DFT results

ZnAl2Te4 in Fd-3m | r2SCAN+rVV10 | B/G 2.06 | longitudinal elastic wave velocity (vl) 4.15 km/s | transverse wave speed cT 2.25 km/s | average sound velocity 2.51 km/s | TD 249 K | minimum lattice thermal conductivity 0.53 W/(m K)
tetragonal Mn4Rh5Zn intermetallic in P4/mmm, No. 123 | DFT-r2SCAN (remark: metallic, and in good metals electrons carry most of the heat) | B/G 2.12 | longitudinal elastic wave velocity (vl) 5.57 km/s | transverse wave speed cT 3.00 km/s | average sound velocity 3.34 km/s | TD 416 K | minimum lattice thermal conductivity 1.1 W/(m K)
Nb2AuAl in I4/mmm | DFT-r2SCAN (remark: metallic, and in good metals electrons carry most of the heat) | B/G 3.96 | longitudinal elastic wave velocity (vl) 4.80 km/s | transverse wave speed cT 2.08 km/s | average sound velocity 2.35 km/s | TD 274 K | minimum lattice thermal conductivity 0.76 W/(m K)
tetragonal barium magnesium gold germanide (Ba2MgAu3Ge4) in P-4m2, No. 115 | DFT-r2SCAN (remark: metallic, and in good metals electrons carry most of the heat) | B/G 2.04 | longitudinal elastic wave velocity (vl) 3.66 km/s | transverse wave speed cT 1.99 km/s | average sound velocity 2.22 km/s | TD 232 K | minimum lattice thermal conductivity 0.52 W/(m K)
tetragonal HfZr2Au intermetallic in P4/mmm, No. 123 | DFT-r2SCAN (remark: metallic, and in good metals electrons carry most of the heat) | B/G 2.31 | longitudinal elastic wave velocity (vl) 4.16 km/s | transverse wave speed cT 2.18 km/s | average sound velocity 2.44 km/s | TD 262 K | minimum lattice thermal conductivity 0.62 W/(m K)
triclinic cesium indium bromide (CsInBr3) in P-1, No. 2 | r2SCAN+rVV10 | B/G 2.48 | longitudinal elastic wave velocity (vl) 2.02 km/s | transverse wave speed cT 1.03 km/s | average sound velocity 1.16 km/s | TD 100 K | minimum lattice thermal conductivity 0.19 W/(m K)
orthorhombic CoAl4 intermetallic in Cmmm, No. 65 | DFT-r2SCAN (remark: metallic, and in good metals electrons carry most of the heat) | B/G 1.58 | longitudinal elastic wave velocity (vl) 7.67 km/s | transverse wave speed cT 4.49 km/s | average sound velocity 4.98 km/s | TD 602 K | minimum lattice thermal conductivity 1.5 W/(m K)
monoclinic strontium vanadium oxide (SrV2O6) in C2/m, No. 12 | DFT-r2SCAN | B/G 1.18 | longitudinal elastic wave velocity (vl) 4.05 km/s | transverse wave speed cT 2.56 km/s | average sound velocity 2.81 km/s | TD 337 K | minimum lattice thermal conductivity 0.82 W/(m K)
trigonal SrGeTeO6 in P312, No. 149 | DFT-r2SCAN | B/G 1.99 | longitudinal elastic wave velocity (vl) 5.97 km/s | transverse wave speed cT 3.27 km/s | average sound velocity 3.65 km/s | TD 456 K | minimum lattice thermal conductivity 1.2 W/(m K)
Sr2MnRh3Ge4 in P-4m2 | DFT-r2SCAN (remark: metallic, and in good metals electrons carry most of the heat) | B/G 3.20 | longitudinal elastic wave velocity (vl) 4.35 km/s | transverse wave speed cT 2.04 km/s | average sound velocity 2.30 km/s | TD 256 K | minimum lattice thermal conductivity 0.66 W/(m K)
CsHoS2 in R-3m | r2SCAN+rVV10 | B/G 1.64 | longitudinal elastic wave velocity (vl) 4.08 km/s | transverse wave speed cT 2.37 km/s | average sound velocity 2.63 km/s | TD 257 K | minimum lattice thermal conductivity 0.53 W/(m K)
tetragonal Ru3ZnAl4 intermetallic in P4/mmm, No. 123 | DFT-r2SCAN (remark: metallic, and in good metals electrons carry most of the heat) | B/G 1.76 | longitudinal elastic wave velocity (vl) 6.64 km/s | transverse wave speed cT 3.78 km/s | average sound velocity 4.20 km/s | TD 525 K | minimum lattice thermal conductivity 1.4 W/(m K)
orthorhombic RhZnGa intermetallic in Pmmm, No. 47 | DFT-r2SCAN (remark: metallic, and in good metals electrons carry most of the heat) | B/G 2.25 | longitudinal elastic wave velocity (vl) 5.16 km/s | transverse wave speed cT 2.73 km/s | average sound velocity 3.05 km/s | TD 355 K | minimum lattice thermal conductivity 0.90 W/(m K)
V3CrGa2N2 in P3m1 | DFT-r2SCAN (remark: metallic, and in good metals electrons carry most of the heat) | B/G 1.41 | longitudinal elastic wave velocity (vl) 6.88 km/s | transverse wave speed cT 4.15 km/s | average sound velocity 4.59 km/s | TD 602 K | minimum lattice thermal conductivity 1.6 W/(m K)
monoclinic Ag2(NH3)(N5)2 in P2_1/c, No. 14 | DFT-r2SCAN | B/G 2.88 | longitudinal elastic wave velocity (vl) 3.24 km/s | transverse wave speed cT 1.58 km/s | average sound velocity 1.77 km/s | TD 230 K | minimum lattice thermal conductivity 0.68 W/(m K)
tetragonal strontium magnesium germanide (SrMg4Ge2) in P4_2/mnm, No. 136 | DFT-r2SCAN (remark: metallic, and in good metals electrons carry most of the heat) | B/G 1.44 | longitudinal elastic wave velocity (vl) 5.25 km/s | transverse wave speed cT 3.15 km/s | average sound velocity 3.48 km/s | TD 365 K | minimum lattice thermal conductivity 0.80 W/(m K)